Calculated properties

Formula	Symmetry	Case	Method	Remark	E_f [eV]
Ca2AuCu3Ge4	P-4m2	neutral Cu_Ge (site 3 of 3), 30-atom supercell, referenced to the pure elements	GGA-PBEsol	-	1.34
SrScCuTe3	P21/m	neutral V_Te (4-fold site), 24-atom supercell, referenced to the pure elements	rSCAN	doubtful: it includes the strain energy of another functional's geometry	2.85
Tl2InBiBr6	R3	neutral Br_i, 30-atom supercell, referenced to the pure elements	WC	doubtful: it includes the strain energy of another functional's geometry	-0.58
D022 MoNi3	-	neutral V_Mo, 36-site supercell, μ_Mo at the Mo-rich limit	HSE	doubtful: it includes the strain energy of another functional's geometry	1.33
Sc6As3SeS2	C2/m	neutral V_Sc (next to 3 As and 3 S), 36-atom supercell, referenced to the pure elements	r²SCAN	-	2.33
ordered TiTa2.5Nb0.5	I4/mmm	neutral V_Ta (next to 8 Ta), 32-atom supercell, referenced to the pure elements	r²SCAN	-	2.66
Sn3Ge4C	P3m1	neutral V_Sn (site 1 of 3), 32-atom supercell, referenced to the pure elements	MS2	doubtful: it includes the strain energy of another functional's geometry	1.26
ordered Mg0.5Zn0.5Sc	P4/mmm	neutral O_i, 32-atom supercell, referenced to the pure elements	SevenNet-0 (machine-learned potential)	-	-4.99
BaPtAl6	P4/mmm	neutral Al_Pt, 32-atom supercell, referenced to the pure elements	LDA	doubtful: it includes the strain energy of another functional's geometry	2.76
NaSr2Ta3O9	P-3m1	neutral V_O (5-fold site), 30-atom supercell, referenced to the pure elements	r2SCAN+D3(BJ)	-	7.00
Pd9Cu2Zn	P4/mmm	neutral H_i, 48-atom supercell, referenced to the pure elements	PET-OMAD-S (machine-learned potential)	-	-0.35
MgSc2MoO6	R3	neutral O_i, 40-atom supercell, referenced to the pure elements	GGA-PBEsol	-	-1.33
half-Heusler HoPtSb	-	neutral V_Sb, 24-atom supercell, referenced to the pure elements	GGA-PBEsol	-	2.87
Rb2TiBrI5	I4mm	neutral I_Br, 36-atom supercell, referenced to the pure elements	PET-OMat-S (machine-learned potential)	-	0.61
NiAgCu5	I4mm	neutral V_Cu (site 4 of 5), 35-atom supercell, referenced to the pure elements	r²SCAN	-	0.93
Ca5Au2Sn	Fmmm	neutral Sn_Ca (site 1 of 3), 32-atom supercell, referenced to the pure elements	SevenNet-l3i5 (machine-learned potential)	-	0.27
UCoAs2	P4/nmm	neutral N interstitial, 32-atom cell, from the pure elements	LDA	doubtful: it includes the strain energy of another functional's geometry	0.17
CePtIn	P-62m	neutral In_Pt (next to 6 Ce and 3 In), 27-atom supercell, referenced to the pure elements	LDA	doubtful: it includes the strain energy of another functional's geometry	1.94
Yb4Bi3	I-43d	neutral Yb vacancy, 28-atom cell, Yb-rich	HSE	doubtful: it includes the strain energy of another functional's geometry	3.08
Ag5InF8	I-4	neutral V_Ag (11-fold site), 28-atom supercell, referenced to the pure elements	SCAN+rVV10	doubtful: it includes the strain energy of another functional's geometry	0.88
Ba2Zn4InGe3	P-4m2	neutral Ge vacancy (4-fold site), 30-atom cell, from the pure elements	GGA-PBEsol	-	1.13
Ba3CaRu2O9	P63/mmc	neutral Ca_i, 30-atom supercell, referenced to the pure elements	r²SCAN	not the ground state	-0.46
Ir2Cu3Al3	P3m1	neutral V_Al (9-fold site), 32-atom supercell, referenced to the pure elements	PET-OMAD-S (machine-learned potential)	-	1.79
CaPdCd	Pnma	neutral Ca-on-Cd antisite, 24-atom cell, from the pure elements	GGA-PBEsol	-	0.30